Simulation summary

TlNaSb2Se4 in C2/m, No. 12 (+2% uniaxial strain along [001], other dimensions held) was studied in GGA-PBEsol, where its energy difference ΔE with respect to the unstrained lattice equals 2.220 meV atom⁻¹ and its axial stress under uniaxial loading (tensile positive) equals 1.367 GPa.